{"compound": "Cl7 I1 Mn3", "space_group": "Cm", "method": "hybrid DFT (HSE06)", "calculated E_gap [eV]": 0.00}